Calculated properties

At the HSE06 level, an O vacancy neighboring Hf-site W in monoclinic hafnium(IV) oxide (on the O site with 3 Hf neighbours at a mean 2.08 Å, net spin 2 μB at charge -2 and 1 μB at charge -3) (remark: the spin is unsure; the host also self-traps holes; such values missed their lab check) shows a full width at half maximum of the emission band at 0 K for hole capture at charge -3 of 0.45 eV.
At the r2SCAN level, Hf-site Cu in zircon-type hafnium(IV) silicate (net spin 2 μB at charge -1 and 1 μB at charge -2) (remark: such values missed their lab check) shows an emission FWHM at 0 K for electron capture in charge state -1 of 0.53 eV.
According to HISS, Sn-site Sc in rutile tin(IV) oxide in P42/mnm (net spin 1 μB at charge 0 and 0 μB at charge -1) (remark: such values missed their lab check) has an emission FWHM at 0 K for electron capture in charge state 0 of 0.56 eV.
According to HSE06, O-site Se in cubic diindium trioxide (net spin 1 μB at charge +5 and 0 μB at charge +4) (remark: it has rearranged away from the named sites; one charge is never the lowest (negative U); an unsure charge correction; such values missed their lab check) has an emission FWHM at 0 K for electron capture in charge state +5 of 0.43 eV.
According to HSE06, an interstitial C atom in m-zirconium(IV) oxide (net spin 1 μB at charge -1 and 0 μB at charge -2, in a metastable form at charge -1) (remark: one charge is never the lowest (negative U); such values missed their lab check) has an emission FWHM at 0 K for electron capture in charge state -1 of 0.53 eV.
According to HSE06, Si-site Tc in β-trisilicon tetranitride (net spin 3 μB at charge -4 and 2 μB at charge -5) (remark: one charge is never the lowest (negative U); an unsure charge correction; such values missed their lab check) has a full width at half maximum of the emission band at 0 K for hole capture at charge -5 of 0.49 eV.
At the DD-r2SCAN level, O-site Se in beta-gallium sesquioxide (on the O site with 4 Ga neighbours at a mean 2.01 Å, net spin 1 μB at charge +5 and 0 μB at charge +4) (remark: it has rearranged away from the named sites; one charge is never the lowest (negative U); an unsure charge correction; such values missed their lab check) shows an emission FWHM at 0 K for electron capture in charge state +5 of 0.62 eV.
According to HSE06, an Al vacancy neighboring N-site S in aluminium nitride (AlN) (net spin 1 μB at charge -1 and 0 μB at charge -2) (remark: such values missed their lab check) has an emission FWHM at 0 K for electron capture in charge state -1 of 0.57 eV.
According to HISS, Zn-site Re in zinc monoxide (ZnO) (net spin 1 μB at charge +4 and 2 μB at charge +3) (remark: an unsure charge correction; such values missed their lab check) has an emission FWHM at 0 K for electron capture in charge state +4 of 0.48 eV.
At the DD-r2SCAN level, O-site C in A-type lanthanum sesquioxide (net spin 0 μB at charge +4 and 1 μB at charge +3, in a metastable form at charge +3) (remark: it has rearranged away from the named sites; one charge is never the lowest (negative U); the host also self-traps holes; such values missed their lab check) shows a full width at half maximum of the emission band at 0 K for hole capture at charge +3 of 0.59 eV.
At the DD-r2SCAN level, Zn-site Pb in zinc monoselenide (ZnSe) (net spin 0 μB at charge +2 and 1 μB at charge +1) (remark: such values missed their lab check) shows an emission FWHM at 0 K for electron capture in charge state +2 of 0.24 eV.
At the HISS level, C on O's site in alpha-Al2O3 in R-3c (net spin 2 μB at charge 0 and 1 μB at charge -1) (remark: such values missed their lab check) shows an emission FWHM at 0 K for electron capture in charge state 0 of 0.80 eV and a full width at half maximum of the emission band at 0 K for hole capture at charge -1 of 0.79 eV.
At the HSE06 level, Si on the C site neighboring Si-site Mg in 4H-carborundum in P63mc (on the quasi-cubic site of C and the quasi-cubic site of Si, net spin 0 μB at charge 0 and 1 μB at charge -1) (remark: such values missed their lab check) shows an emission FWHM at 0 K for electron capture in charge state 0 of 0.36 eV and a full width at half maximum of the emission band at 0 K for hole capture at charge -1 of 0.33 eV.
At the HSE06 level, C on O's site next to interstitial Li in α-quartz SiO2 in P3221 (net spin 2 μB at charge +1 and 1 μB at charge 0, in a metastable form at charge +1) (remark: a lower electronic state was found; the pair isn't bound at some charges; such values missed their lab check) shows an emission FWHM at 0 K for electron capture in charge state +1 of 0.74 eV.
At the HSE06 level, Ti-site Ir in rutile titanium(IV) oxide (net spin 0 μB at charge -1 and 1 μB at charge -2) (remark: depends on the cell's size; the host also self-traps holes; such values missed their lab check) shows a full width at half maximum of the emission band at 0 K for hole capture at charge -2 of 0.46 eV.
At the r2SCAN level, O-site C in ordered Hf0.5Zr0.5O2 in Pc (on the O site with 2 Hf + 2 Zr neighbours at a mean 2.19 Å, net spin 0 μB at charge +2 and 1 μB at charge +1, in a metastable form at charge +1) (remark: it has rearranged away from the named sites; one charge is never the lowest (negative U); the host also self-traps holes; such values missed their lab check) shows a full width at half maximum of the emission band at 0 K for hole capture at charge +1 of 0.48 eV.
According to HSE06, a Te substitutional neighboring a Pt substitutional in elemental silicon (Si) (net spin 0 μB at charge +2 and 1 μB at charge +1) (remark: such values missed their lab check) has an emission FWHM at 0 K for electron capture in charge state +2 of 0.11 eV.
At the HSE06 level, an As vacancy neighboring As-site C in gallium monoarsenide (GaAs) (net spin 0 μB at charge +2 and 1 μB at charge +1) (remark: one charge is never the lowest (negative U); such values missed their lab check) shows an emission FWHM at 0 K for electron capture in charge state +2 of 0.11 eV.
At the HISS level, a Mg-vacancy complex in cubic diamond (carbon) (net spin 3 μB at charge -1 and 2 μB at charge -2) (remark: the spin is unsure; such values missed their lab check) shows an emission FWHM at 0 K for electron capture in charge state -1 of 0.07 eV and a full width at half maximum of the emission band at 0 K for hole capture at charge -2 of 0.20 eV.
At the DD-r2SCAN level, Co on Mg's site in MgO in Fm-3m (net spin 0 μB at charge +1 and 1 μB at charge 0, in a metastable form at charge 0) (remark: the spin is unsure; a lower electronic state was found; such values missed their lab check) shows an emission FWHM at 0 K for electron capture in charge state +1 of 0.91 eV and a full width at half maximum of the emission band at 0 K for hole capture at charge 0 of 0.80 eV.
At the DD-r2SCAN level, a Ga vacancy neighboring Ga-site Ca in gallium mononitride (GaN) (net spin 0 μB at charge 0 and 1 μB at charge -1) (remark: a lower electronic state was found; such values missed their lab check) shows an emission FWHM at 0 K for electron capture in charge state 0 of 0.51 eV and a full width at half maximum of the emission band at 0 K for hole capture at charge -1 of 0.48 eV.
According to HSE06, an interstitial O atom neighboring a Ge vacancy in zinc-blende Si0.5Ge0.5 (an ordered alloy, net spin 0 μB at charge 0 and 1 μB at charge -1, in a metastable form at charge -1) (remark: such values missed their lab check) has an emission FWHM at 0 K for electron capture in charge state 0 of 0.11 eV and a full width at half maximum of the emission band at 0 K for hole capture at charge -1 of 0.10 eV.
According to HSE06, Ga-site Mn in gallium monophosphide (GaP) (net spin 4 μB at charge 0 and 5 μB at charge -1) (remark: such values missed their lab check) has an emission FWHM at 0 K for electron capture in charge state 0 of 0.13 eV and a full width at half maximum of the emission band at 0 K for hole capture at charge -1 of 0.11 eV.
At the HISS level, S-site C in 2H-tungsten(IV) sulfide in P63/mmc (net spin 0 μB at charge 0 and 1 μB at charge -1) (remark: such values missed their lab check) shows an emission FWHM at 0 K for electron capture in charge state 0 of 0.17 eV and a full width at half maximum of the emission band at 0 K for hole capture at charge -1 of 0.14 eV.